DFT results

formula & theory & remark & dimerisation energy (per dimer, negative if bound) [eV] \\
\hline
gaseous InF(C2H5)2 & ωB97M-V//r2SCAN+rVV10 & only r2SCAN+rVV10 has a lab check's verdict & -2.07 \\
gaseous AlF2(OCH3) & ωB97M-V//r2SCAN+rVV10 & only r2SCAN+rVV10 has a lab check's verdict & -3.15 \\
gaseous GaF2(NMe2) & rev-vdW-DF2//r2SCAN+rVV10 & only r2SCAN+rVV10 has a lab check's verdict & -2.40 \\